Simulation summary

harmonic transition-state theory on rev-vdW-DF2 predicts that SiH3N(CH3)2* dissociating to SiH2N(CH3)2* + H* on Co/Si-terminated CoSi(100) at 3.2 Me-amd/nm² (1.56 nm² cell, Me-amd: N,N'-dimethylacetamidinate) (remark: this method missed its lab check on clean surfaces' barriers; it may split as it lands; the layer has a lower arrangement that the search missed; may be too fast, as any rise to the separated fragments isn't counted) has a decadic logarithm of the forward rate coefficient in s⁻¹ at 200 °C of 11.8, a decadic logarithm of the forward rate coefficient in s⁻¹ at 300 °C of 12.1 and a decadic logarithm of the forward rate coefficient in s⁻¹ at 400 °C of 12.3.
harmonic transition-state theory on RPBE//rev-vdW-DF2 predicts that the dissociation of adsorbed Hf(NH3)Cl2 into adsorbed Hf(NH3)Cl and Cl on the Hf/N-terminated HfN(100) surface has a decadic logarithm of the forward rate coefficient in s⁻¹ at 200 °C of 3.0, a decadic logarithm of the forward rate coefficient in s⁻¹ at 300 °C of 4.6 and a decadic logarithm of the forward rate coefficient in s⁻¹ at 400 °C of 5.8.
harmonic transition-state theory on RPBE//rev-vdW-DF2 predicts that the reaction Pt(CH3)2(CO)* → Pt(CH3)2* + CO* on Pt(111) has a decadic logarithm of the forward rate coefficient in s⁻¹ at 200 °C of 9.7, a decadic logarithm of the forward rate coefficient in s⁻¹ at 300 °C of 10.2, a decadic logarithm of the forward rate coefficient in s⁻¹ at 400 °C of 10.6 and a log10 of the backward rate constant in site⁻¹ s⁻¹ at 300 °C and unit coverages of 7.0.
harmonic transition-state theory on rev-vdW-DF2 gives the reaction AlH3(N(CH3)3)* → AlH3* + N(CH3)3* on Al-terminated RuAl(100) precovered with 22.3 Ru per nm² (1.07 nm² cell) (remark: this method missed its lab check on clean surfaces' barriers; a bond is so stretched that an adsorbate may be little more than its pieces; the program warned about an electronic state; a pose with a barely broken bond is lower; an adsorbed state may be short-lived; it may split as it lands; the layer has a lower arrangement that the search missed; the layer is metastable; may be too fast, as any rise to the separated fragments isn't counted) a decadic logarithm of the forward rate coefficient in s⁻¹ at 200 °C of -4.4, a decadic logarithm of the forward rate coefficient in s⁻¹ at 300 °C of -1.4 and a decadic logarithm of the forward rate coefficient in s⁻¹ at 400 °C of 0.8.
harmonic transition-state theory on RPBE//rev-vdW-DF2 gives the reaction RhCl(PF3)2* → RhCl(PF3)* + PF3* on Rh(211) (remark: a bond is so stretched that an adsorbate may be little more than its pieces; it probably has a faster way to split; no saddle, as the path falls straight to the products) a decadic logarithm of the forward rate coefficient in s⁻¹ at 200 °C of 10.4, a decadic logarithm of the forward rate coefficient in s⁻¹ at 300 °C of 10.8 and a decadic logarithm of the forward rate coefficient in s⁻¹ at 400 °C of 11.1.
harmonic transition-state theory on rev-vdW-DF2 predicts that the reaction Mo(N(CH3)2)4* → Mo(CH3NCH2)(N(CH3)2)3* + H* on Mo/Si-terminated tetragonal MoSi2(110) (remark: this method missed its lab check on barriers) has a decadic logarithm of the forward rate coefficient in s⁻¹ at 200 °C of 8.0, a decadic logarithm of the forward rate coefficient in s⁻¹ at 300 °C of 8.8, a decadic logarithm of the forward rate coefficient in s⁻¹ at 400 °C of 9.5, a log10 of the backward rate constant in site⁻¹ s⁻¹ at 300 °C and unit coverages of 6.9 and a log10 of the reactive sticking coefficient at 300 °C of 0.0.
harmonic transition-state theory on rev-vdW-DF2 predicts that cyclo[CH(SiCl3)CHCHCHCH]* + * → cyclo[CH(SiCl2)CHCHCHCH]* + Cl* on Ti5Si3(0001) (Si/Ti-terminated) (remark: this method missed its lab check on barriers; the program warned about an electronic state) has a decadic logarithm of the forward rate coefficient in s⁻¹ at 200 °C of 7.9, a decadic logarithm of the forward rate coefficient in s⁻¹ at 300 °C of 8.8, a decadic logarithm of the forward rate coefficient in s⁻¹ at 400 °C of 9.4, a log10 of the backward rate constant in site⁻¹ s⁻¹ at 300 °C and unit coverages of -16.1 and a log10 of the reactive sticking coefficient at 300 °C of 0.0.
harmonic transition-state theory on RPBE//rev-vdW-DF2 predicts that the reaction MoCl5* → MoCl4* + Cl* on Mo(110) precovered with 5.3 CO per nm² (1.12 nm² cell) (remark: an adsorbed state may be short-lived; it may split as it lands; may be too fast, as any rise to the separated fragments isn't counted) has a decadic logarithm of the forward rate coefficient in s⁻¹ at 200 °C of 9.8, a decadic logarithm of the forward rate coefficient in s⁻¹ at 300 °C of 10.3 and a decadic logarithm of the forward rate coefficient in s⁻¹ at 400 °C of 10.6.
harmonic transition-state theory on r2SCAN+rVV10//rev-vdW-DF2 gives the elementary step CHCHCHCHCCH* + * → CHCHCCHCCH* + H* on Ir(100) (remark: the same calculation in rev-vdW-DF2 missed its lab check on barriers) a decadic logarithm of the forward rate coefficient in s⁻¹ at 200 °C of 8.1, a decadic logarithm of the forward rate coefficient in s⁻¹ at 300 °C of 9.0, a decadic logarithm of the forward rate coefficient in s⁻¹ at 400 °C of 9.7 and a log10 of the backward rate constant in site⁻¹ s⁻¹ at 300 °C and unit coverages of 5.6.
harmonic transition-state theory on RPBE//rev-vdW-DF2 predicts that the reaction chd* → cyclo[CH2CHCHCHCHCH]* + H* on Ru(0001) precovered with 1.3 dmbd per nm² (1.59 nm² cell, chd: 1,3-cyclohexadiene, dmbd: 2,3-dimethylbutadiene) (remark: may be too fast, as any rise to the separated fragments isn't counted) has a decadic logarithm of the forward rate coefficient in s⁻¹ at 200 °C of 12.3, a decadic logarithm of the forward rate coefficient in s⁻¹ at 300 °C of 12.4 and a decadic logarithm of the forward rate coefficient in s⁻¹ at 400 °C of 12.5.
harmonic transition-state theory on optB88-vdW//rev-vdW-DF2 gives the reaction Ni(CH2CHCH)(Cp)* → Ni(Cp)* + CH2CHCH* on Al-terminated NiAl(100) (remark: the same calculation in rev-vdW-DF2 missed its lab check on barriers; an earlier saddle may be higher) a decadic logarithm of the forward rate coefficient in s⁻¹ at 200 °C of 12.1, a decadic logarithm of the forward rate coefficient in s⁻¹ at 300 °C of 12.4, a decadic logarithm of the forward rate coefficient in s⁻¹ at 400 °C of 12.6 and a log10 of the backward rate constant in site⁻¹ s⁻¹ at 300 °C and unit coverages of 3.7.
harmonic transition-state theory on rev-vdW-DF2 gives the reaction SiHCl3* → SiCl3* + H* on Si-terminated PtSi(011) (axes b < a < c) precovered with 3.8 CH3 per nm² (1.58 nm² cell) (remark: this method missed its lab check on clean surfaces' barriers; may be too fast, as any rise to the separated fragments isn't counted) a decadic logarithm of the forward rate coefficient in s⁻¹ at 200 °C of 10.3, a decadic logarithm of the forward rate coefficient in s⁻¹ at 300 °C of 10.6, a decadic logarithm of the forward rate coefficient in s⁻¹ at 400 °C of 10.8 and a log10(reaction probability per collision from the gas) at 300 °C, site blocking by the layer ignored of -1.5.
harmonic transition-state theory on rev-vdW-DF2 predicts that the reaction Co(CO)3(NO)* → Co(CO)3* + NO* on Co/Si-terminated CoSi2(110) (remark: this method missed its lab check on barriers; a bond is so stretched that an adsorbate may be little more than its pieces; a ligand is bound by another atom than usual; the saddle has no imaginary mode on a rigid slab; it probably has a faster way to split) has a decadic logarithm of the forward rate coefficient in s⁻¹ at 200 °C of 12.5, a decadic logarithm of the forward rate coefficient in s⁻¹ at 300 °C of 12.5 and a decadic logarithm of the forward rate coefficient in s⁻¹ at 400 °C of 12.5.
harmonic transition-state theory on RPBE//rev-vdW-DF2 gives the reaction Al(CH3CH(CH2)CH3)(iPr-amd)* → Al(CH3CH(CH2)CH3)* + iPr-amd* on Al/Cu-terminated η2-CuAl(001) (axes b < c < a) (iPr-amd: N,N'-diisopropylacetamidinate) a decadic logarithm of the forward rate coefficient in s⁻¹ at 200 °C of 7.5, a decadic logarithm of the forward rate coefficient in s⁻¹ at 300 °C of 8.7, a decadic logarithm of the forward rate coefficient in s⁻¹ at 400 °C of 9.5 and a log10 of the backward rate constant in site⁻¹ s⁻¹ at 300 °C and unit coverages of 2.6.
harmonic transition-state theory on optB88-vdW//rev-vdW-DF2 predicts that the reaction Al(Me-amd)Cl2* → AlCl2* + Me-amd* on Al/Cu-terminated θ-CuAl2(101) (Me-amd: N,N'-dimethylacetamidinate) (remark: the same calculation in rev-vdW-DF2 missed its lab check on barriers) has a decadic logarithm of the forward rate coefficient in s⁻¹ at 200 °C of 8.2, a decadic logarithm of the forward rate coefficient in s⁻¹ at 300 °C of 9.1, a decadic logarithm of the forward rate coefficient in s⁻¹ at 400 °C of 9.8 and a log10 of the reactive sticking coefficient at 300 °C of 0.0.
harmonic transition-state theory on rev-vdW-DF2 gives the reaction SiHN(C(CH3)(NCH3))(CH3)* → SiN(C(CH3)(NCH3))(CH3)* + H* on Ni/Si-terminated NiSi(010) (axes b < a < c) (remark: this method missed its lab check on barriers) a decadic logarithm of the forward rate coefficient in s⁻¹ at 200 °C of 8.0, a decadic logarithm of the forward rate coefficient in s⁻¹ at 300 °C of 9.0, a decadic logarithm of the forward rate coefficient in s⁻¹ at 400 °C of 9.7 and a log10 of the backward rate constant in site⁻¹ s⁻¹ at 300 °C and unit coverages of 6.1.